At the DFT-HSE06 level, LaCN2F (space group P21/m, no. 11) shows a calculated smallest direct gap of 4.490 eV.

According to DFT (LDA), a (100)-oriented ordered PbSe0.8Te0.2 surface (space group I4/mmm, no. 139) (slab thickness = 8.7 Å) has a calculated smallest direct gap of 0.907 eV.

At the HSE12s level, a (010)-oriented CdZn3S3Te surface (space group Cm, no. 8) (slab thickness = 4.0 Å) shows a calculated smallest direct gap of 3.785 eV.

At the HISS+SOC level, a (001)-oriented rock-salt SrPo surface (slab thickness = 13.5 Å) shows a calculated smallest direct gap of 1.869 eV.

At the HSE12s level, SrHSBr (space group P63mc) shows a calculated smallest direct gap of 5.206 eV.

At the HISS level, the (010) surface of RaAg2SnSe4 (space group I222) (11.3 Å film) shows a calculated smallest direct gap of 2.346 eV.

At the HSEsol level, a (010)-oriented SrCF surface (space group C2/m, no. 12) (slab thickness = 4.1 Å) shows a calculated smallest direct gap of 4.772 eV.

In the lab, KF (rock-salt, Fm-3m) shows a band gap of 11.0 eV (approximate). According to DFT-HSE06, B2 KF has a calculated smallest direct gap of 8.615 eV.

According to HSE12, a (11-20) slab of Li2TlAsI6 (approximately 11 Å thick, indexed in the ordered unit cell, with Br on the outermost I sites) (remark: doubtful: a label or description may not fit the structure that was computed) has a calculated smallest direct gap of 2.636 eV.

At the r²SCAN+rVV10 level, a (100)-oriented Pb3CdS4 surface (space group Imm2, no. 44) (slab thickness = 8.1 Å) shows a calculated smallest direct gap of 1.821 eV.

At the DFT-r2SCAN level, the (010) surface of CdHgSe2 (space group Cm) (8.7 Å film) shows a calculated smallest direct gap of 1.223 eV.

In the lab, bulk ZnSe (zincblende, F-43m) shows a band gap of 2.82 eV (0 K). At the DFT-HSE06 level, a (010)-oriented ZnSe surface (space group Pmmn, no. 59) (slab thickness = 6.1 Å) shows a calculated smallest direct gap of 2.857 eV.

At the DFT-r2SCAN level, the (100) surface of Ca2ZrO4 (space group Pbam) (5.7 Å film) shows a calculated smallest direct gap of 2.426 eV.

According to HISS, a (010)-oriented Ba2Se3 surface (space group P-1, no. 2) (slab thickness = 4.9 Å) has a calculated smallest direct gap of 3.010 eV.

According to DFT-HSE06, a (100)-oriented KAgSe surface (space group P4/nmm, no. 129) (slab thickness = 13.3 Å) has a calculated smallest direct gap of 1.401 eV.

According to DFT-r2SCAN, the (110) surface of Ba2MgSeO6 (space group Fm-3m) (8.4 Å film) has a calculated smallest direct gap of 1.450 eV.